diamond cubic Si, N_i center, lowest formation energy configuration for each q
functional: hybrid DFT (HSE06)
remark: a charge isn't stable at this strain
defect level (0/-1) above Ev with -2% biaxial strain in the (001) plane, in the energetically preferred orientation: 1.236 eV

Si(CH3)(CHCH2) adsorbed on Al-terminated θ-CuAl2(001)
functional: rev-vdW-DF2
shortest C-Al distance (adsorbate C, surface Al): 2.00 Å
shortest Si-Al distance (adsorbate Si, surface Al): 2.46 Å
length of the C–C bond in the adsorbed state: 1.54 Å
length of the longest C-Si bond within the adsorbed species: 1.90 Å

Ge-doped Ir(111) with 0.25 ML Ge substituted in the surface layer
functional: r2SCAN+rVV10
remark: the added element's arrangement is assumed
d-band center position of Ir in the first atomic layer, with EF as zero: -2.08 eV

reaction Sc(acac)3(g) + 3 [Al(N(CH3)2)3]2(g) → Al3Sc(s) + 3 Al(N(CH3)2)2(acac)(g) + 12 CH3NCH2(g) + 6 H2(g), acac: acetylacetonate
functional: r2SCAN+rVV10//rev-vdW-DF2
remark: this method missed its lab check, putting depositions too far uphill
E_elec(products) − E_elec(reactants): 23.73 eV
ΔG at 200 °C with each gas at 1 bar: 8.44 eV
ΔG at 300 °C with each gas at 1 bar: 5.74 eV
ΔG at 400 °C with each gas at 1 bar: 3.04 eV

amorphous-phase In2O3, O atom (bonded to 4 In; 2.22 Å from the defect) at interstitial H (charge -1; as a hydroxyl; nearest metals In at 2.5 Å, In at 2.5 Å, In at 2.6 Å, In at 2.8 Å and In at 2.8 Å)
functional: LAK on r2SCAN geometries
remark: such values missed their lab check; a learned potential made the glass; it may ionize in a larger cell; metals trap two of the electrons, and in HSE06 such forms are almost never as stable as charge +1; includes a lasting rearrangement of the glass; the sign means little, as η is near 1
¹⁷O quadrupolar coupling constant C_Q: -1.15 MHz

O2 adsorbed on Si-terminated C54-TiSi2(111)
functional: optB88-vdW//rev-vdW-DF2
remark: the same calculation in rev-vdW-DF2 missed its lab check on binding energies; some starts fell apart, so it may be short-lived
G_ads (harmonic), 10 Pa, 200 °C: -1.36 eV
G_ads (harmonic), 10 Pa, 300 °C: -1.12 eV
G_ads (harmonic), 10 Pa, 400 °C: -0.88 eV

aqueous-phase Si–N bond breaking by HF in silicon nitride modeled by the Si(NHSiH3)F2-NHSiH3 cluster, microsolvated by 3 extra waters, 1 mol/L etchant, associative route
functional: ωB97M-V/SMD//B3LYP-D4
remark: this method missed its lab check
free energy of the pre-reaction complex with respect to the isolated reactants at 25 °C: 30.4 kJ mol⁻¹
G_rel of the 1st TS (Si–F formation with 2-fold H transfer, 25 °C, separated reactants as reference): 40.1 kJ mol⁻¹
free energy of intermediate 1 (adduct) at 25 °C with respect to the separated reactants: 16.9 kJ mol⁻¹
ΔG(separated reactants → adduct Int2) at 25 °C: -16.4 kJ mol⁻¹
Gibbs free energy of the product complex relative to the separated reactants at 25 °C: -44.2 kJ mol⁻¹

the aqueous equilibrium [Cu(H2O)4]⁺ + NCS⁻ ⇌ [Cu(NCS)(H2O)3] + H2O, ligand, in any protonation state: thiocyanate
functional: ωB97M-V/C-PCM//B3LYP-D4 with no outer waters
remark: the same calculation in ωB97M-V/SMD missed its lab check
log10 of the complex formation constant at 25 °C: 7.3

palladium silicide (Pd2Si) [P-62m, No. 189], (10-11) surface, outer planes as cut: Pd/Si/PdSi/Si at depths of 0.0/0.2/0.7/1.2 Å
functional: optB88-vdW//rev-vdW-DF2
remark: not checked against measurements
γ_surf (at mid-range chemical potentials): 1.47 J/m2

α-cristobalite SiO2(101) slab terminated by 4.9 single Si–OH groups per nm² of surface, etch step (*O)GeF3 + H2O(g) → *OH + GeF3(OH)(g) (H2O breaking the last Ge-O back bond; once the site has reacted with 2 HF; Ge in place of the reacting Si atom; the site also has a dative bond to *OH), 1.63 nm² slab model
functional: HSE06-D3(BJ)//r2SCAN+rVV10 with a CCSD(T) cluster correction
remark: not checked against measurements
adsorption energy E_ads before reaction (negative = exothermic): -0.71 eV
E_rxn (non-interacting products minus non-interacting reactants): 0.23 eV
energy of reaction from infinitely separated reactants to surface-bound products prior to desorption: -0.62 eV
desorption energy of the gas-phase product: 0.85 eV

w-AlN, Vac_Al-mediated B_Al diffusion, path: the lowest for long-range travel within one plane, charge -3
functional: DFT (r2SCAN)
remark: a rival form or path lies close; it may have changed its form; not checked against measurements
migration barrier Em (ε_biaxial = +2%, (001) plane): 2.130 eV

gas-phase dissociation n-C5H12⁺ → CH3CH2CH2CH2CH2⁺ (rearranged) + H, parent molecule: pentane
functional: ωB97M-V//ωB97X-D3(BJ)
remark: not checked against measurements
energy change on dissociation at 0 K: 1.11 eV

hydroxylated m-ZrO2(-111) slab carrying 4.5 bridging OH per nm², reaction C6H6N* + H2O → aniline + OH* at a full inhibitor layer of aniline (bound by aniline + OH* → C6H6N* + H2O; 2.3 per nm²), slab cell with a surface area of 1.33 nm²
functional: optB88-vdW//r2SCAN+rVV10
remark: r2SCAN+rVV10 missed its lab check on layers' densities and losses
transition-state energy relative to the adsorbed state: 0.33 eV
transition-state energy referenced to the reactants at infinite separation: -0.55 eV
reaction energy to the adsorbed products, relative to the separated reactants: -1.13 eV
reaction energy to the fully separated products, referenced to the separated reactants: 0.19 eV
desorption energy of the gaseous by-product: 1.32 eV

polar orthorhombic (Pca21) HfO2 with Ce on 6.25% of the cation sites, (001) film at -3% biaxial strain, one quasi-random Hf30Ce2O64 cell, single domain, axis 1 the long one and 3 along the polarization as counted from fluorite
functional: DFT (LDA)
remark: not checked against measurements
piezoelectric constant e31: -0.52 C m⁻²
piezoelectric constant e32: -1.50 C m⁻²
piezoelectric constant e15: 0.13 C m⁻²
piezoelectric constant e24: 0.93 C m⁻²

the gas-phase reaction Al(acac)Cl2 → AlCl2 + acac, acac: acetylacetonate
functional: CCSD(T)//PBE0-D3(BJ)
remark: not checked against measurements
molar reaction enthalpy at 298 K: 586.2 kJ mol⁻¹

freestanding (010)-oriented antipolar Pbca HfO2 thin film with a thickness of 6 cation layers, orientation given for a 10.0 × 5.2 × 5.0 Å bulk cell, uncapped film at its equilibrium in-plane lattice constants, areas referred to the as-cut film
functional: r2SCAN+rVV10
remark: not checked against measurements
cation layer 1 effective coordination number (layers numbered from the surface, mean of top and bottom): 5.1
cation layer 2 effective coordination number (layers numbered from the surface, mean of top and bottom): 6.7
cation layer 3 effective coordination number (layers numbered from the surface, mean of top and bottom): 6.9